Simulation summary

Formula & Space group & Theory & Result & experiment \\
\hline
Cu2Sr8Li3Si4I2Cl3 & R-3m & r2SCAN+rVV10 & ρ 3.72 g/cc; crystal binding energy relative to isolated atoms 3.64 eV atom⁻¹ & - \\
NbZrGaO6 & P321 & r2SCAN meta-GGA & ρ 5.74 g/cc; energy above the convex hull of competing phases 46 meV per atom; crystal binding energy relative to isolated atoms 6.47 eV atom⁻¹ & - \\
Re2Sc3Si3 & Cmcm & r2SCAN meta-GGA & ρ 7.18 g/cc; energy above the convex hull of competing phases 76 meV per atom; crystal binding energy relative to isolated atoms 5.81 eV atom⁻¹; DOS at the Fermi level 0.50 per eV per atom & - \\
aluminum phosphide (AlP) & Pm-3n & r2SCAN meta-GGA & ρ 1.90 g/cc; energy above the convex hull of competing phases 205 meV per atom; crystal binding energy relative to isolated atoms 4.04 eV atom⁻¹ & AlP (F-43m): cohesive energy 4.26 eV per atom (bulk 3D crystal); AlP (cubic, F-43m): density 2.4 g/cm³ (300 K) \\